Simulation summary

When AlAgTi6 (P-6m2, hexagonal) is calculated with hybrid DFT (HSE06), the calculated band gap Eg is 0.00 eV.
When ZnCd5Se2Te4 (P3m1, trigonal) is calculated with vdW-DF-C09, the ΔHf is -0.30 eV/atom.